Computed values

Task: estimate the DFT (LDA) result for Mg2Zn4Se2S3Te (Cm) (remark: doubtful: it includes the strain energy of another functional's geometry).
Answer: enthalpy of mixing ΔH_mix from the Cm end members Mg2Zn4Se5Te and Mg2Zn4S5Te -0.477 meV atom⁻¹